First-principles data

(001)-cut slab of alpha-PbO2-type TiO2 (Pbcn) with 6 cationic layers and vacuum on both sides, hkl for a 4.5 × 5.5 × 4.9 Å cell, 2×1 in-plane cell, +2 HF per face per 50 Å² / r2SCAN+rVV10 (remark: not checked against measurements) / ECoN in cation layer 1 from the surface (mean of both sides): 4.8 / ECoN in cation layer 2 from the surface (mean of both sides): 5.5 / ECoN in cation layer 3 from the surface (mean of both sides): 5.5